DFT results

Within DD-RSH-CAM with spin-orbit coupling, monoclinic Zn₂Ge₂SbP₃ in C2, no. 5 is found to have a theoretical DD-RSH-CAM minimum direct gap minus fundamental gap of 0.00 eV.
Within DD-RSH-CAM with spin-orbit coupling, CuPt-type In₀.₅Ga₀.₅P is found to have a theoretical DD-RSH-CAM minimum direct gap minus fundamental gap of 0.00 eV.
monoclinic SiTeS in P2₁/c, no. 14 was studied in DD-RSH-CAM with spin-orbit coupling, where its theoretical DD-RSH-CAM minimum direct gap minus fundamental gap equals 0.08 eV.
Within DD-RSH-CAM with spin-orbit coupling, monoclinic wolframite scandium niobate is found to have a theoretical DD-RSH-CAM minimum direct gap minus fundamental gap of 0.04 eV.